DFT results

Task: estimate the r²SCAN+rVV10 result for initially bare α-quartz SiO2(0001), closed by siloxane bridges, after adsorbing 2.8 HF per nm² (1.44 nm² cell) (remark: a rebuilt layer, which a real surface needn't reach).
Answer: back-bond scission count per cell 4

Q: What does rev-vdW-DF2 with HSE06 band edges give for substitutional B on the In site in InAl7N8 (Cm) (ordered compound, μi set to the pure elements) (remark: not checked against measurements)?
A: The formation energy (EF = Eg/2) is -1.88 eV and the most stable charge state with the Fermi level at midgap is 0.00 e.

Task: estimate the PBE0-D3(BJ)//ωB97X-D3(BJ) result for the gas-phase dissociative electron attachment e⁻ + LiMe → Li⁻ + CH3 (remark: not checked against measurements).
Answer: thermodynamic energy threshold E_thr at 0 K 1.35 eV

Q: What does HSE06-D3//r²SCAN+rVV10 give for SiH3(NEt2) adsorbed on Si(100)-(2×1), with one H on each dimer atom (coverage 0.85 per nm², intact) (remark: not checked against measurements)?
A: The E_slab+ads − E_slab − E_ads,free is -0.59 eV.

Q: What does harmonic transition-state theory on RPBE//rev-vdW-DF2 give for the reaction RhO(EtCp)* → Rh(EtCp)* + O* on Rh(211) (remark: the barrier may be far too high, as the path may not begin at the reactant's lowest pose)?
A: The log10 of the reverse reaction rate per site in s⁻¹ at unit coverages and 300 °C is 6.3.

Task: estimate the HSE06 on r²SCAN geometries result for a Zn atom (bonded to 4 O; 4.00 Å from the defect) at interstitial H (charge -1; as a hydroxyl; nearest metals Zn at 2.5 Å, Zn at 2.5 Å, Zn at 3.2 Å, Ga at 3.6 Å and In at 3.6 Å) in InGaZnO4 in a low-density amorphous state at 4.75 g/cm³ (remark: such values missed their lab check; a learned potential made the glass; metals trap two of the electrons, and in HSE06 such forms are almost never as stable as charge +1).
Answer: ⁶⁷Zn C_Q 25.9 MHz

Task: estimate the r²SCAN+rVV10 with HSE06 band edges + a hydrogenic model with r²SCAN's band mass result for substitutional Sb on the Sn site in α-SnO (remark: an unsure finite-size correction; this method missed its lab check).
Answer: (+1/0) level relative to the valence band maximum 0.26 eV and (+1/0) level's depth below the conduction band minimum 0.01 eV

Task: estimate the r²SCAN on r²SCAN+rVV10 geometries result for a vacancy on the O sublattice at the 180° ferroelectric domain wall on (100) in polar orthorhombic (Pca2₁) Hf0.5Zr0.5O2 (with the tetragonal pattern reversed and the polar layers in register, cations ordered in planes that alternate along c, charge +2, defect at (0.25, 0.25, 0.25) of the non-polar parent's cell, 4-fold O site, one defect per 51 Å² of wall, wall moving with oxygen crossing the cation plane) (remark: not checked against measurements; the wall slides freely from some places; a well on the path isn't counted; uncorrected for its images' field, which can attract the wall).
Answer: highest overall energy barrier for domain-wall motion past the defect in the easier direction 0.469 eV and highest overall energy barrier for domain-wall motion past the defect in the harder direction 0.531 eV